{"formula": "elemental silicon-I", "case": "interstitial aluminum atom (Al_i), lowest-energy configuration for each charge state", "xc": "HSE06", "transition level above the valence band top at a hydrostatic volume change of -1.5% (+2/+1) [eV]": 0.188, "transition level above the valence band top at a hydrostatic volume change of +1.5% (+2/+1) [eV]": 0.184, "transition level above the valence band top at -2% biaxial strain in the (001) plane (+2/+1) [eV]": 0.079, "transition level above the valence band top at +2% biaxial strain in the (001) plane (+2/+1) [eV]": 0.000, "transition level above the valence band top at -1% strain under uniaxial stress along [110] (+2/+1) [eV]": 0.111, "transition level above the valence band top at +1% strain under uniaxial stress along [110] (+2/+1) [eV]": 0.143}
{"formula": "m-hafnium(IV) oxide", "case": "tantalum on the hafnium site (Ta_Hf), lowest-energy configuration for each charge state", "xc": "HSE06", "remark": "the supercell may bias an open shell's anisotropy; not checked against measurements", "transition level above the valence band top at a hydrostatic volume change of -1.5% (+1/0) [eV]": 4.616, "transition level above the valence band top at a hydrostatic volume change of +1.5% (+1/0) [eV]": 4.532, "transition level above the valence band top at -2% biaxial strain in the (001) plane (+1/0) [eV]": 4.702, "transition level above the valence band top at +2% biaxial strain in the (001) plane (+1/0) [eV]": 4.474, "transition level above the valence band top at -1% strain under uniaxial stress along [100] (+1/0) [eV]": 4.613, "transition level above the valence band top at +1% strain under uniaxial stress along [100] (+1/0) [eV]": 4.512}
{"formula": "4H-carborundum", "case": "palladium on the silicon site (Pd_Si), lowest-energy configuration for each charge state", "xc": "HSE06", "remark": "not checked against measurements", "transition level above the valence band top at a hydrostatic volume change of -1.5% (+1/0) [eV]": 1.024, "transition level above the valence band top at a hydrostatic volume change of +1.5% (+1/0) [eV]": 0.988, "transition level above the valence band top at -2% biaxial strain in the (001) plane (+1/0) [eV]": 1.047, "transition level above the valence band top at +2% biaxial strain in the (001) plane (+1/0) [eV]": 0.802, "transition level above the valence band top at -1% strain under uniaxial stress along [100] in the most favourable orientation (+1/0) [eV]": 0.916, "transition level above the valence band top at +1% strain under uniaxial stress along [100] in the most favourable orientation (+1/0) [eV]": 0.902}
{"formula": "θ-aluminum(III) oxide", "sg": "C2/m", "case": "vacancy-fluorine pair (Vac_Al–F_O), lowest-energy configuration for each charge state", "xc": "HSE06", "remark": "the supercell may bias an open shell's anisotropy; not checked against measurements", "transition level above the valence band top at a hydrostatic volume change of -1.5% (0/-1) [eV]": 1.148, "transition level above the valence band top at a hydrostatic volume change of +1.5% (0/-1) [eV]": 1.224, "transition level above the valence band top at -2% biaxial strain in the (001) plane (0/-1) [eV]": 1.039, "transition level above the valence band top at +2% biaxial strain in the (001) plane (0/-1) [eV]": 1.344, "transition level above the valence band top at -1% strain under uniaxial stress along [100] (0/-1) [eV]": 1.149, "transition level above the valence band top at +1% strain under uniaxial stress along [100] (0/-1) [eV]": 1.222}
{"formula": "indium gallium zinc oxide (InGaZnO4)", "sg": "P2/m", "case": "vacancy-nitrogen pair (Vac_O–N_O), no cation disorder, lowest-energy defect geometry at each charge", "xc": "HSE06", "remark": "the pair may not be bound; the supercell may bias an open shell's anisotropy; its two charges lie on unlike sites or axes; it may have changed its form; not checked against measurements", "transition level above the valence band top at a hydrostatic volume change of -1.5% (+2/+1) [eV]": 1.003}